Computed values

HSE06+D3(BJ) predicts that Zr₂SSeTe₂ (space group No. 156) has an electronic DOS in a window of about ±0.2 eV centered on the Fermi energy of 0.181 states/eV per atom.